Calculated properties

Crystal & Space group & System & Method & Remark & Result \\
\hline
α-Al2O3 & R-3c & Zr on Al's site next to Zr on Al's site, charge -1, spin 1/2, about Ci symmetry, nucleus: Zr with 6 O at 2.07 to 2.23 Å, part of the defect and with the most spin, mean of 2 alike & DD-PBE0 on HSE06 geometries & not checked against measurements; the sign means little, as η is near 1 & quadrupole coupling eQVzz/h of ⁹¹Zr 26.3 MHz \\
(001)-(2×1) surface of Si, clean away from the reaction site & - & reaction Ge2H5* → GeH2* + GeH3* (decomposition of an adsorbed fragment; the group's GeH3 moves to a surface Si atom that is bonded to its site, and its Ge atom bonds to a surface Si atom that is bonded to its site) at neighbouring atoms of two dimers in one row (Si-Ge2H5 and Si-H), 2.36 nm² surface cell & r2SCAN+rVV10 & not checked against measurements; the reference surface relaxed to a lower form & reaction energy (to the product, at the best site found) -0.85 eV \\
HF attack on a Zr(OH)2F-OZr(OH)3 cluster representing ZrO2 with Zr–O bond rupture in aqueous medium & - & 3 additional explicit water molecules, 1 M etchant, pathway in which the metal first binds the incoming group & LC-ωPBE-D3(BJ)/SMD//B3LYP-D4 & this method missed its lab check; the change with temperature is unreliable; the metal has fewer neighbors than in many solids, so may react far more easily than its film; the metal may hold too few waters; ωB97M-V's barriers on metals are below measured ones; forms with a further bridge, which can be much lower, were left out & log10 of the Eyring rate per bond in s⁻¹ (80 °C, 1 mol/L of etchant) 5.0 \\
a-In-Zn-O (cation ratio In:Zn = 5:1) & - & In atom (bonded to 6 O at 2.12 to 2.43 Å), pristine structure from quench run 4 & r²SCAN & such values missed their lab check, which had only other elements; a learned potential made the glass & quadrupole coupling C_Q of ¹¹⁵In -242 MHz; field-gradient asymmetry η 0.57 \\
reaction Ru(dmbd)(CO)3* → Ru(CH3C(CH2)C(CH2)CH2)(CO)3* + H* on Ru(10-15) precovered with 1.2 dmbd per nm² & - & 1.69 nm² cell, dmbd: 2,3-dimethylbutadiene & harmonic transition-state theory on optB88-vdW//rev-vdW-DF2 & the same calculation in rev-vdW-DF2 missed its lab check on clean surfaces' barriers; an adsorbed state may be short-lived; may be too fast, as any rise to the separated fragments isn't counted & log10 of the forward rate constant in s⁻¹ (200 °C) 1.0; log10 of the forward rate constant in s⁻¹ (300 °C) 2.7; log10 of the forward rate constant in s⁻¹ (400 °C) 3.9 \\
bare Cu(110) slab & - & C atom (in C2H6N; bonded to 3 H and N; one of 2 alike) of the adsorbed product of the step SiMe3(NMe2) → SiMe3* + NMe2*, adsorbate coverage of 0.93 per nm² & r2SCAN ΔSCF on r2SCAN+rVV10 geometries & its lab check passed, but had no case like this; the product may have lower forms & core-level C 1s binding energy (from the Fermi level, calibrated to one measured line) 284.90 eV \\
wurtzite gallium mononitride & - & phosphorus-fluorine pair (PN–FN), charge +1, spin 1/2, about C1 symmetry, nucleus: Ga with 3 N at 1.94 Å and 1 P at 2.25 Å, 3.6 Å from the atom with the most spin & HSE06 & this charge is never the stable one; the isotropic part lacks core polarization & principal ⁶⁹Ga hyperfine value (smallest in size) 39.3 MHz; principal ⁶⁹Ga hyperfine value (middle in size) 39.5 MHz; principal ⁶⁹Ga hyperfine value (largest in size) 47.3 MHz \\
monoclinic hafnium(IV) oxide & P21/c, No. 14 & osmium substitutional on hafnium (OsHf), charge -3, spin 1/2, about C1 symmetry, nucleus: Hf with 7 O at 2.05 to 2.21 Å, 3.52 Å from the atom with the most spin, mean of 2 alike & r2SCAN on HSE06 geometries & hardly checked against measurements for such a metal; this charge is never the stable one; the isotropic part lacks core polarization & isotropic ¹⁷⁷Hf hyperfine coupling a 10.0 MHz; axial ¹⁷⁷Hf hyperfine coupling b (A∥ = a + 2b) 0.61 MHz \\
pristine TiN(100) & - & Cl atom (bonded to W) of intact adsorbed WOCl4, adsorbate coverage of 0.86 per nm² & r2SCAN on r2SCAN+rVV10 geometries & a charge-transfer final state, so the main line may lie higher & Bader charge of Cl (with the core hole, counting its charge) 0.03 e; adsorbate's gain of Bader electrons with the core hole (which overstates the charge transfer) 0.82 \\
GaAlAs2 (P-4m2) with Be on 3.12% of the Al sites (3.4×10²⁰ cm⁻³) & - & ordered alloy, periodic array of neutral dopants, at the undoped r2SCAN lattice, no spin-orbit coupling & TASK on r2SCAN geometries & the same calculation in HSE06 missed its lab check & optical effective mass along c (undoped host with as many holes in rigid bands) 0.460 m_e; optical effective mass perpendicular to c (undoped host with as many holes in rigid bands) 0.466 m_e \\
Mo(100) with one Mo atom 4.6 Å below the surface replaced by Sc & - & - & r2SCAN+rVV10 on rescaled rev-vdW-DF2 geometries & the same calculation in rev-vdW-DF2 missed its lab check on pure metals & substitution energy (Sc taken from solid Sc, Mo returned to solid Mo) 0.50 eV \\
pristine MgO(100) & - & Ta atom (bonded to 5 Cl, and to O of the surface) of intact adsorbed TaCl5, adsorbate coverage of 0.71 per nm² & r2SCAN on r2SCAN+rVV10 geometries & a bond of the surface opens; less sure, as electrons probably drifted into a level that the hole pulls down & Bader charge of Ta (with the core hole, counting its charge) 2.30 e; adsorbate's gain of Bader electrons with the core hole (which overstates the charge transfer) 0.48 \\
(100)-oriented Si0.5Ge0.5 (2×1 surface reconstruction, termination of 1 H/dimer atom) & - & recoil ejection of GeH from the surface, single trajectory, recoil energy 9.832 eV, whole GeH group kicked along the outward surface normal, 3 Ge–Si bonds to the surface, group's Ge atom 1.49 Å below the topmost atom, 1.22 nm² cell, 0 K & r2SCAN molecular dynamics & - & magnetic moment within the GeH's atomic spheres (at 10.2 fs) 0.00 μB; magnetic moment within the GeH's atomic spheres (at 21.53 fs) 0.00 μB; magnetic moment within the GeH's atomic spheres (at 34.14 fs) 0.00 μB; magnetic moment within the GeH's atomic spheres (at 49.46 fs) 0.06 μB; magnetic moment within the GeH's atomic spheres (at 67.21 fs) 0.00 μB; magnetic moment within the GeH's atomic spheres (at 87.93 fs) 0.00 μB \\
wurtzite beryllium monoxide & P63mc, No. 186 & fluorine substitutional on oxygen (FO), overall spin moment 1 μB when the defect charge is -2, 0 μB when it is -3, metastable arrangement when it is -2 & r²SCAN & it has rearranged away from the named sites; one charge is never the lowest (negative U); one vibration describes it poorly; such barriers missed their lab check, and real ones can be far lower & classical capture barrier from the configuration-coordinate curves (electron capture at charge -2) 0.31 eV; Marcus capture barrier (electron capture at charge -2) 0.15 eV \\
aqueous-phase scission of the indium–phosphorus bond in In(OH)2(H2O)-PH2 (a molecular model for InP) by the OH⁻ ion & - & 4 additional explicit water molecules, 1 M etchant, hydrolysis & PBE0-D3(BJ)/SMD//B3LYP-D4 & this method missed its lab check; includes the metal's uptake of water; the metal may hold too few waters & Gibbs energy of the reactant complex relative to the separated reactants (25 °C) -42.2 kJ/mol; Gibbs energy of the first transition state relative to the separated reactants (In-P breaks, 25 °C) 65.9 kJ/mol; Gibbs energy of the intermediate relative to the separated reactants (with the bond broken and no new group other than water on the metal, 25 °C) 53.5 kJ/mol; Gibbs energy of the second transition state relative to the separated reactants (H transfer, 25 °C) 57.7 kJ/mol; Gibbs energy of the product complex relative to the separated reactants (25 °C) -0.3 kJ/mol \\
near-interface Ga dangling bond backed by three N, Al2O3 on Al0.25Ga0.75N(0001) & - & 0.9 Å into the Al0.25Ga0.75N from interface 1, the Ga face, (0001), of Al0.25Ga0.75N against Al2O3, total charge 0, reaction: among the atoms of Ga-F + H2O, a step that breaks Ga-F, O-Al, Al-F and O-H and forms O-H, Al-O and Al-F & r2SCAN + transition-state theory with a kT/h prefactor & one path at one site in one model; a more direct path may be much lower; the reactants have a lower arrangement; not checked against measurements & log10 of the zero-point-corrected forward rate per second (at 125 °C) 2.7; log10 of the zero-point-corrected forward rate per second (at 400 °C) 7.1 \\
HfZrO4 & Pc & Si on Hf's site next to W on Hf's site, polar orthorhombic phase, Hf and Zr in alternate (001) planes, charge 0, spin 1, about C1 symmetry, nucleus: O with 1 W at 2.06 Å, 1 Hf at 2.10 Å and 1 Zr at 2.14 Å, 2.06 Å from the atom with the most spin & PBEsol on HSE06 geometries & - & isotropic ¹⁷O hyperfine coupling a 3.19 MHz; axial ¹⁷O hyperfine coupling b (A∥ = a + 2b) 1.94 MHz; quadrupole coupling eQVzz/h of ¹⁷O 2.06 MHz; net spin on the atom (in its Voronoi cell) 0.082 electrons \\
near-interface Si dangling bond with two Si and one Ge back-bonds in the HfO2/SiO2/Si-strained Si0.75Ge0.25(001) stack & - & 0.4 Å into the Si0.75Ge0.25 from interface 1, the upper (001) face of Si0.75Ge0.25 against SiO2, total charge 0, reaction: Si-H + HF → Si-F + H2 & HISS & one path at one site in one model; not checked against measurements & energy of the transition state relative to the neutral passivated site alone and HF in the gas 1.58 eV; energy of the final state relative to the neutral passivated site alone and HF in the gas -1.10 eV; reaction energy from separated reactants to separated products -0.85 eV \\
a-Ga-Zn-O (cation ratio Ga:Zn = 2:1) & - & O atom (neighbours Ga at 1.85 Å (which has 3 O), Ga at 1.92 Å (5 O), Ga at 1.99 Å (5 O); 3.5 Å from the defect) at an O vacancy holding one H (charge -1; as H on metal; the missing O was bonded to 2 Ga and 2 Zn; nearest metals Ga at 1.8 Å, Zn at 2.1 Å, Zn at 2.1 Å, Ga at 2.4 Å and Ga at 3.3 Å) & HSE06 ΔSCF on r2SCAN geometries & not checked against measurements; a learned potential made the glass; metals trap two of the electrons; includes a lasting rearrangement of the glass; without the cell's charged background, about 0.2 eV higher per unit of positive charge & core-level O 1s binding-energy shift (relative to its element's mean in the defect-free film) -0.83 eV \\
clean (111) surface of Al & - & reaction NH2* → NH* + H* (ligand's decomposition on a metal; following NH3 → NH2* + H), 1.10 nm² surface cell & RPBE//r2SCAN+rVV10 & not checked against measurements & reaction energy -0.13 eV \\
alpha-cristobalite SiO2 (101) surface carrying 4.9 × 10¹⁴ single silanols/cm² & - & loss peak (mostly the O-H stretch of weakly hydrogen-bonded OH bonded to Si; the lower in wavenumber of 2 such) in the infrared difference spectrum (after less before, reacting groups only, field normal to the surface, 20 cm-1 line width) of the step O-H* + Mo(NtBu)2(NMe2)2 → O-Mo(NtBu)2(NMe2)* + HNMe2, cell area 1.6 nm² & r2SCAN+rVV10 & not checked against measurements; the product may have lower forms & infrared intensity lost (per cell, as that of one line of the same height) 36 km/mol \\
monoclinic zirconium(IV) oxide & - & nickel substitutional on zirconium (NiZr), charge -2, spin 1, about C1 symmetry, nucleus: Ni with 5 O at 1.98 to 2.27 Å, part of the defect and with the most spin & PBEsol on HSE06 geometries & - & net spin on the atom (in its Voronoi cell) 1.581 electrons \\
nickel disilicide (NiSi2) & Fm-3m, No. 225 & gallium substitutional on silicon (GaSi), rich limits from the elemental reference phases or the onset of spontaneous vacancy formation, neglecting secondary compound phases & r²SCAN & not checked against measurements & solution energy (Ni-rich, Ga from bulk Ga) -0.54 eV; solution energy (Si-rich, Ga from bulk Ga) -0.37 eV \\
tetragonal (P42/nmc) phase of Hf0.25Zr0.75O2 doped with Y on 12.5% of cation sites, with 3.12% of the O sites vacant for charge compensation & - & relaxed lattice parameters and positions (zero stress), one Zr21Hf7Y4O62 SQS, no configurational averaging & r²SCAN & the same calculation in r2SCAN+rVV10 missed its lab check; a more distorted form of the stress-free polar phase is lower & energy relative to the polar Pca21 phase -39.5 meV per formula unit \\
3C-carborundum & - & gold substitutional on silicon (AuSi), 3C polytype, charge 0, spin 3/2, about Td symmetry, nucleus: Si with 4 C at 1.89 Å, 4.36 Å from the atom with the most spin, mean of 6 alike & DD-PBE0 on HSE06 geometries & the isotropic part lacks core polarization & isotropic ²⁹Si hyperfine coupling a 0.37 MHz; axial ²⁹Si hyperfine coupling b (A∥ = a + 2b) -0.11 MHz \\
TS of the protolysis SiH2I2(g) + PH3(g) → PH2SiHI2(g) + H2(g) & - & reaction path with spin multiplicity 1 & ωB97X-D3(BJ) & - & H-H distance (forming bond) 1.22 Å; H-H Mayer bond order (forming bond) 0.26 \\
diamond-cubic Ge & Fd-3m & Bi on Ge's site next to N on Ge's site, at the measured lattice, charge 0, atom: Ge with 1 N at 1.95 Å and 3 Ge at 2.44 to 2.54 Å, 2.0 Å from the defect & PBEsol ΔSCF on r2SCAN geometries & such values missed their lab check; one k-point can split like atoms by about 0.3 eV & core-level Ge 2p binding-energy shift (relative to the perfect crystal) 0.41 eV \\
interstitial Cd in porous organosilicate glass (SiCOH) (methyl:Si ratio 2:3) & - & charge state +1, averaged over the lowest-energy site in each cell & r²SCAN & this method missed its lab check; the glass is a bond-switching model & distance from Cd to its nearest atom 2.49 Å \\
dissociation of adsorbed CH2NH into CH2N* and H* on Al-terminated NiAl(100) & - & - & rev-vdW-DF2 & not checked against measurements & reaction energy (each species adsorbed separately) 0.37 eV \\
rutile titanium(IV) oxide & P42/mnm, No. 136 & cobalt substitutional on titanium (CoTi), total spin moment of 4 μB in the -1 charge state and 3 μB in the -2 charge state & r2SCAN + one-dimensional multiphonon theory with HSE06 coupling & the spin is unsure; a lower electronic state was found; depends on the cell's size; depends on where the coupling is taken; such values missed their lab check badly, and real capture can be far faster & direct multiphonon capture cross-section at 300 K (electron capture at charge -1) 1e-18 cm² \\
ruthenium monosilicide (RuSi) & Pm-3m, No. 221 & [211] tensile deformation with full transverse and shear relaxation & PBEsol & past the first instability in r2SCAN & true tensile stress (at 22.5% tensile strain) 23.6 GPa; true tensile stress (at 25% tensile strain) 23.5 GPa; true tensile stress (at 27.5% tensile strain) 23.3 GPa; true tensile stress (at 30% tensile strain) 22.6 GPa \\
thermal ALD of Ni on Ni(111) from Ni(iPr-dad)2, then H2 & - & doses: 10 Pa for 2 s then 100 Pa for 10 s, with 5 s purges, iPr-dad: 1,4-diisopropyl-1,4-diazabutadiene & a mean-field microkinetic model on optB88-vdW//rev-vdW-DF2 (worse than guessing on published processes) & this model missed its lab check; the model has no sink for the precursor's carbon, so any that stays limits growth; no sign that the precursor is stable & highest temperature of the ALD window (scanned from 50 to 400 °C) 400 °C \\